Simulation summary

r2SCAN gives an O atom (bonded to 3 In and 1 Zn; 3.32 Å from the defect) at an O vacancy (charge 0; the missing O was bonded to 3 In and 1 Zn; nearest metals In at 1.7 Å, In at 1.9 Å, Zn at 2.2 Å, In at 2.7 Å and In at 3.5 Å) in amorphous 5:1:3 indium-gallium-zinc oxide (remark: not checked against measurements; a learned potential made the glass; with the core hole its sign may differ) an initial-state oxygen 1s core-electron binding energy minus its mean value in the film without defects of 0.19 eV and an O 1s binding energy shift in the initial-state approximation, relative to the same atom without the defect of 0.02 eV.
r2SCAN predicts that an O atom (bonded to 3 Ga; 3.93 Å from the defect) at interstitial H (charge -1; as H on metal; nearest metals Zn at 1.7 Å, Zn at 1.8 Å, Ga at 3.3 Å, In at 3.5 Å and In at 3.6 Å) in InGaZnO4 in a low-density amorphous state at 5.24 g/cm³ (remark: not checked against measurements; a learned potential made the glass; usually not the lowest form at this charge; includes a lasting rearrangement of the glass; without the cell's charged background, about 0.2 eV higher per unit of positive charge; with the core hole its sign may differ) has an initial-state oxygen 1s core-electron binding energy minus its mean value in the film without defects of 0.26 eV and an O 1s binding energy shift in the initial-state approximation, relative to the same atom without the defect of -0.03 eV.
r2SCAN predicts that an O atom (bonded to 4 Zn; 3.88 Å from the defect) at interstitial H (charge -1; as H on metal; nearest metals Zn at 1.6 Å, Zn at 1.9 Å, In at 2.9 Å, Zn at 3.0 Å and Zn at 3.0 Å) in amorphous In-Zn mixed oxide with a molar In-to-Zn ratio of 1:3 (remark: not checked against measurements; a learned potential made the glass; usually not the lowest form at this charge; without the cell's charged background, about 0.2 eV higher per unit of positive charge; with the core hole its sign may differ) has an initial-state oxygen 1s core-electron binding energy minus its mean value in the film without defects of -0.01 eV and an O 1s binding energy shift in the initial-state approximation, relative to the same atom without the defect of 0.11 eV.
r2SCAN predicts that an O atom (bonded to 2 In and 1 Ga; 2.61 Å from the defect) at interstitial H (charge -1; as H on metal; nearest metals Ga at 1.6 Å, Ga at 2.0 Å, Zn at 2.6 Å, Zn at 3.1 Å and In at 3.3 Å) in amorphous In-Ga-Zn oxide (In:Ga:Zn = 2:1:3) (remark: not checked against measurements; a learned potential made the glass; usually not the lowest form at this charge; without the cell's charged background, about 0.2 eV higher per unit of positive charge; with the core hole its sign may differ) has an initial-state oxygen 1s core-electron binding energy minus its mean value in the film without defects of -0.44 eV and an O 1s binding energy shift in the initial-state approximation, relative to the same atom without the defect of -0.15 eV.
r2SCAN gives an O atom (bonded to 4 In; 3.54 Å from the defect) at an O vacancy (charge 0; the missing O was bonded to 3 In; nearest metals In at 1.6 Å, In at 2.0 Å, In at 2.3 Å, In at 3.6 Å and In at 3.6 Å) in amorphous In-Zn oxide (In:Zn = 2:1) (remark: not checked against measurements; a learned potential made the glass; it may ionize in a larger cell; with the core hole its sign may differ) an initial-state oxygen 1s core-electron binding energy minus its mean value in the film without defects of 0.06 eV and an O 1s binding energy shift in the initial-state approximation, relative to the same atom without the defect of -0.06 eV.
r2SCAN gives an O atom (bonded to 3 In; 3.07 Å from the defect) at an O vacancy holding one H (charge +1; as H on metal; the missing O was bonded to 1 In and 2 Ga; nearest metals Ga at 1.9 Å, In at 2.0 Å, Ga at 2.9 Å, In at 3.1 Å and Zn at 3.3 Å) in amorphous In-Ga-Zn oxide (In:Ga:Zn = 1:2:1) (remark: not checked against measurements; a learned potential made the glass; includes a lasting rearrangement of the glass; without the cell's charged background, about 0.2 eV higher per unit of positive charge; with the core hole its sign may differ) an initial-state oxygen 1s core-electron binding energy minus its mean value in the film without defects of -0.43 eV and an O 1s binding energy shift in the initial-state approximation, relative to the same atom without the defect of -0.29 eV.
r2SCAN gives an O atom (bonded to 2 In and 1 Zn; 3.21 Å from the defect) at an O vacancy holding one H (charge +1; as H on metal; the missing O was bonded to 1 In and 2 Zn; nearest metals Zn at 1.8 Å, In at 2.0 Å, Zn at 3.0 Å, Zn at 3.1 Å and Ga at 3.1 Å) in amorphous 1:1:4 indium-gallium-zinc oxide (remark: not checked against measurements; a learned potential made the glass; without the cell's charged background, about 0.2 eV higher per unit of positive charge; with the core hole its sign may differ) an initial-state oxygen 1s core-electron binding energy minus its mean value in the film without defects of -0.15 eV and an O 1s binding energy shift in the initial-state approximation, relative to the same atom without the defect of 0.11 eV.
r2SCAN gives an O atom (bonded to 1 In and 2 Ga; 2.84 Å from the defect) at an O vacancy (charge 0; the missing O was bonded to 1 In and 2 Ga; nearest metals Ga at 1.6 Å, Ga at 1.7 Å, In at 2.0 Å, Ga at 3.0 Å and Ga at 3.3 Å) in amorphous In-Ga-Zn oxide (In:Ga:Zn = 1:4:1) (remark: not checked against measurements; a learned potential made the glass; with the core hole its sign may differ) an initial-state oxygen 1s core-electron binding energy minus its mean value in the film without defects of 0.45 eV and an O 1s binding energy shift in the initial-state approximation, relative to the same atom without the defect of -0.10 eV.
r2SCAN gives an O atom (bonded to 2 Ga and 1 Zn; 2.60 Å from the defect) at interstitial H (charge -1; as H on metal; nearest metals Zn at 1.7 Å, Zn at 1.8 Å, Ga at 2.2 Å, Zn at 2.9 Å and Zn at 3.1 Å) in amorphous 1:1:2 indium-gallium-zinc oxide (remark: not checked against measurements; a learned potential made the glass; usually not the lowest form at this charge; includes a lasting rearrangement of the glass; without the cell's charged background, about 0.2 eV higher per unit of positive charge; with the core hole its sign may differ) an initial-state oxygen 1s core-electron binding energy minus its mean value in the film without defects of -0.46 eV and an O 1s binding energy shift in the initial-state approximation, relative to the same atom without the defect of 0.03 eV.
r2SCAN gives an O atom (bonded to 1 In and 2 Ga; 2.71 Å from the defect) at an O vacancy holding one H (charge +1; as H on metal; the missing O was bonded to 2 In and 1 Ga; nearest metals Ga at 1.7 Å, In at 2.1 Å, In at 3.3 Å, In at 3.5 Å and Ga at 3.6 Å) in amorphous 2:3:1 indium-gallium-zinc oxide (remark: not checked against measurements; a learned potential made the glass; without the cell's charged background, about 0.2 eV higher per unit of positive charge; with the core hole its sign may differ) an initial-state oxygen 1s core-electron binding energy minus its mean value in the film without defects of 0.25 eV and an O 1s binding energy shift in the initial-state approximation, relative to the same atom without the defect of 0.09 eV.
r2SCAN predicts that an O atom (bonded to 2 In, 1 Ga and 1 Zn; 2.83 Å from the defect) at an O vacancy (charge 0; the missing O was bonded to 2 In and 2 Ga; nearest metals Ga at 1.5 Å, Ga at 1.7 Å, In at 2.3 Å, In at 2.4 Å and Ga at 3.4 Å) in amorphous 4:1:1 indium-gallium-zinc oxide (remark: not checked against measurements; a learned potential made the glass; the structure isn't a minimum in HSE06; with the core hole its sign may differ) has an initial-state oxygen 1s core-electron binding energy minus its mean value in the film without defects of 0.16 eV and an O 1s binding energy shift in the initial-state approximation, relative to the same atom without the defect of -0.01 eV.
r2SCAN gives an O atom (neighbours Ga at 1.92 Å (which has 4 O), In at 2.15 Å (6 O), In at 2.36 Å (6 O), In at 2.39 Å (6 O); 2.35 Å from the defect) at interstitial H (charge -1; as H on metal; nearest metals Ga at 1.5 Å, Ga at 2.5 Å, In at 2.6 Å, In at 3.0 Å and In at 3.1 Å) in amorphous 2:2:1 indium-gallium-zinc oxide (remark: not checked against measurements; a learned potential made the glass; usually not the lowest form at this charge; includes a lasting rearrangement of the glass; without the cell's charged background, about 0.2 eV higher per unit of positive charge; with the core hole its sign may differ) an initial-state oxygen 1s core-electron binding energy minus its mean value in the film without defects of 0.03 eV and an O 1s binding energy shift in the initial-state approximation, relative to the same atom without the defect of -0.61 eV.
r2SCAN gives an O atom (bonded to 4 Ga; to 3 Ga without the defect; 2.88 Å from the defect) at an O vacancy (charge +2; the missing O was bonded to 3 Ga; nearest metals Ga at 2.3 Å, Ga at 2.4 Å, Ga at 2.7 Å, Ga at 3.0 Å and Ga at 3.3 Å) in amorphous Ga2O3 (remark: not checked against measurements; a learned potential made the glass; without the cell's charged background, about 0.2 eV higher per unit of positive charge; with the core hole its sign may differ) an initial-state oxygen 1s core-electron binding energy minus its mean value in the film without defects of 0.13 eV and an O 1s binding energy shift in the initial-state approximation, relative to the same atom without the defect of 0.77 eV.
r2SCAN gives an O atom (bonded to 2 In, 1 Ga and 1 Zn; 3.30 Å from the defect) at interstitial H (charge -1; as a hydroxyl; nearest metals Ga at 2.3 Å, In at 2.4 Å, In at 2.6 Å, Zn at 2.7 Å and In at 2.9 Å) in amorphous 2:1:2 indium-gallium-zinc oxide (remark: not checked against measurements; a learned potential made the glass; metals trap two of the electrons, and in HSE06 such forms are almost never as stable as charge +1; without the cell's charged background, about 0.2 eV higher per unit of positive charge; with the core hole its sign may differ) an initial-state oxygen 1s core-electron binding energy minus its mean value in the film without defects of -0.12 eV and an O 1s binding energy shift in the initial-state approximation, relative to the same atom without the defect of 0.13 eV.
r2SCAN gives an O atom (bonded to 1 In and 3 Zn; 3.34 Å from the defect) at an O vacancy holding two H (charge +2; as one H on metal and a hydroxyl; the missing O was bonded to 2 In, 1 Ga and 1 Zn; nearest metals Ga at 1.7 Å, In at 2.2 Å, Zn at 2.6 Å, In at 2.7 Å and Ga at 3.7 Å) in amorphous 1:3:2 indium-gallium-zinc oxide (remark: not checked against measurements; a learned potential made the glass; without the cell's charged background, about 0.2 eV higher per unit of positive charge; with the core hole its sign may differ) an initial-state oxygen 1s core-electron binding energy minus its mean value in the film without defects of -0.39 eV and an O 1s binding energy shift in the initial-state approximation, relative to the same atom without the defect of 0.11 eV.
r2SCAN predicts that an O atom (neighbours In at 2.11 Å (which has 6 O), In at 2.13 Å (6 O), In at 2.19 Å (6 O), In at 2.37 Å (6 O)) in amorphous In-Ga-Zn oxide (In:Ga:Zn = 3:1:1) (defect-free, quenched sample 3) (remark: not checked against measurements; a learned potential made the glass) has an initial-state oxygen 1s core-electron binding energy minus its mean value in the film without defects of -0.12 eV.
r2SCAN gives an O atom (neighbours Ga at 1.87 Å (which has 4 O), Ga at 2.01 Å (5 O), Ga at 2.09 Å (5 O), In at 2.34 Å (6 O); 2.43 Å from the defect) at interstitial H (charge -1; as H on metal; nearest metals Ga at 1.7 Å, In at 2.3 Å, Ga at 2.5 Å, In at 2.8 Å and In at 3.1 Å) in amorphous In-Ga mixed oxide with a molar In-to-Ga ratio of 1:5 (remark: not checked against measurements; a learned potential made the glass; usually not the lowest form at this charge; without the cell's charged background, about 0.2 eV higher per unit of positive charge; with the core hole its sign may differ) an initial-state oxygen 1s core-electron binding energy minus its mean value in the film without defects of -0.14 eV and an O 1s binding energy shift in the initial-state approximation, relative to the same atom without the defect of -0.48 eV.
r2SCAN predicts that an O atom (bonded to 2 In and 1 Ga; 3.83 Å from the defect) at interstitial H (charge +1; as a hydroxyl; nearest metals Ga at 2.3 Å, In at 2.6 Å, In at 2.8 Å, In at 3.0 Å and In at 3.0 Å) in amorphous In-Ga mixed oxide with a molar In-to-Ga ratio of 3:1 (remark: not checked against measurements; a learned potential made the glass; without the cell's charged background, about 0.2 eV higher per unit of positive charge; with the core hole its sign may differ) has an initial-state oxygen 1s core-electron binding energy minus its mean value in the film without defects of -0.29 eV and an O 1s binding energy shift in the initial-state approximation, relative to the same atom without the defect of -0.01 eV.
r2SCAN gives an O atom (bonded to 1 In, 1 Ga and 2 Zn; 2.99 Å from the defect) at an O vacancy (charge 0; the missing O was bonded to 2 In and 2 Zn; nearest metals Zn at 1.7 Å, In at 2.0 Å, Zn at 2.3 Å, In at 2.5 Å and In at 3.2 Å) in amorphous 3:1:2 indium-gallium-zinc oxide (remark: not checked against measurements; a learned potential made the glass; it may ionize in a larger cell; with the core hole its sign may differ) an initial-state oxygen 1s core-electron binding energy minus its mean value in the film without defects of 0.49 eV and an O 1s binding energy shift in the initial-state approximation, relative to the same atom without the defect of 0.17 eV.
r2SCAN gives an O atom (bonded to 2 In and 1 Ga; 2.60 Å from the defect) at an O vacancy (charge +2; the missing O was bonded to 4 In; nearest metals In at 2.0 Å, In at 2.2 Å, In at 2.5 Å, Ga at 3.2 Å and In at 3.5 Å) in amorphous In-Ga mixed oxide with a molar In-to-Ga ratio of 1:2 (remark: not checked against measurements; a learned potential made the glass; includes a lasting rearrangement of the glass; without the cell's charged background, about 0.2 eV higher per unit of positive charge; with the core hole its sign may differ) an initial-state oxygen 1s core-electron binding energy minus its mean value in the film without defects of 0.33 eV and an O 1s binding energy shift in the initial-state approximation, relative to the same atom without the defect of 0.35 eV.
r2SCAN predicts that an O atom (bonded to 3 In and 1 Zn; to 3 In without the defect; 2.72 Å from the defect) at an O vacancy holding one H (charge -1; as H on metal; the missing O was bonded to 3 In; nearest metals In at 1.9 Å, In at 2.2 Å, In at 2.4 Å, In at 2.5 Å and Ga at 3.6 Å) in amorphous 5:1:6 indium-gallium-zinc oxide (remark: not checked against measurements; a learned potential made the glass; it may ionize in a larger cell; metals trap two of the electrons, and in HSE06 such forms are almost never as stable as charge +1; includes a lasting rearrangement of the glass; without the cell's charged background, about 0.2 eV higher per unit of positive charge; with the core hole its sign may differ) has an initial-state oxygen 1s core-electron binding energy minus its mean value in the film without defects of -0.53 eV and an O 1s binding energy shift in the initial-state approximation, relative to the same atom without the defect of -0.19 eV.
r2SCAN gives an O atom (bonded to 2 In and 1 Ga; 3.66 Å from the defect) at an O vacancy holding one H (charge -1; as H on metal; the missing O was bonded to 2 In and 1 Ga; nearest metals In at 1.9 Å, Ga at 2.1 Å, In at 2.3 Å, Zn at 2.7 Å and Zn at 3.2 Å) in amorphous 2:1:1 indium-gallium-zinc oxide (remark: not checked against measurements; a learned potential made the glass; it may ionize in a larger cell; metals trap two of the electrons, and in HSE06 such forms are almost never as stable as charge +1; without the cell's charged background, about 0.2 eV higher per unit of positive charge; with the core hole its sign may differ) an initial-state oxygen 1s core-electron binding energy minus its mean value in the film without defects of 0.04 eV and an O 1s binding energy shift in the initial-state approximation, relative to the same atom without the defect of -0.12 eV.
r2SCAN gives an O atom (bonded to 1 Ga and 2 Zn; 2.88 Å from the defect) at an O vacancy holding one H (charge +1; as H on metal; the missing O was bonded to 1 In and 2 Zn; nearest metals Zn at 1.9 Å, In at 2.1 Å, Zn at 2.4 Å, Zn at 3.0 Å and Zn at 3.0 Å) in amorphous 1:3:6 indium-gallium-zinc oxide (remark: not checked against measurements; a learned potential made the glass; without the cell's charged background, about 0.2 eV higher per unit of positive charge; with the core hole its sign may differ) an initial-state oxygen 1s core-electron binding energy minus its mean value in the film without defects of 0.33 eV and an O 1s binding energy shift in the initial-state approximation, relative to the same atom without the defect of 0.18 eV.
r2SCAN predicts that an O atom (bonded to 2 Ga; 2.78 Å from the defect) at an O vacancy holding two H (charge +2; as one H on metal and a hydroxyl; the missing O was bonded to 3 Ga; nearest metals Ga at 1.8 Å, Ga at 1.9 Å, Ga at 2.2 Å, Ga at 3.4 Å and Ga at 3.7 Å) in amorphous Ga-Zn mixed oxide with a molar Ga-to-Zn ratio of 5:1 (remark: not checked against measurements; a learned potential made the glass; without the cell's charged background, about 0.2 eV higher per unit of positive charge; with the core hole its sign may differ) has an initial-state oxygen 1s core-electron binding energy minus its mean value in the film without defects of -0.45 eV and an O 1s binding energy shift in the initial-state approximation, relative to the same atom without the defect of 0.47 eV.
r2SCAN predicts that an O atom (bonded to 1 In, 1 Ga and 1 Zn; 2.30 Å from the defect) at interstitial H (charge +1; as a hydroxyl; nearest metals Zn at 2.5 Å, In at 2.6 Å, Ga at 2.6 Å, In at 3.3 Å and Ga at 3.4 Å) in amorphous 4:2:3 indium-gallium-zinc oxide (remark: not checked against measurements; a learned potential made the glass; includes a lasting rearrangement of the glass; without the cell's charged background, about 0.2 eV higher per unit of positive charge; with the core hole its sign may differ) has an initial-state oxygen 1s core-electron binding energy minus its mean value in the film without defects of -0.16 eV and an O 1s binding energy shift in the initial-state approximation, relative to the same atom without the defect of -0.03 eV.
r2SCAN gives an O atom (neighbours Zn at 1.91 Å (which has 3 O), Zn at 1.92 Å (4 O), Zn at 2.05 Å (4 O), In at 2.13 Å (6 O); 2.56 Å from the defect) at an O vacancy holding one H (charge +1; as H on metal; the missing O was bonded to 2 In and 2 Zn; nearest metals Zn at 1.9 Å, In at 2.1 Å, In at 2.3 Å, Zn at 2.9 Å and Zn at 3.5 Å) in amorphous In-Zn mixed oxide with a molar In-to-Zn ratio of 1:2 (remark: not checked against measurements; a learned potential made the glass; without the cell's charged background, about 0.2 eV higher per unit of positive charge; with the core hole its sign may differ) an initial-state oxygen 1s core-electron binding energy minus its mean value in the film without defects of 0.13 eV and an O 1s binding energy shift in the initial-state approximation, relative to the same atom without the defect of 0.31 eV.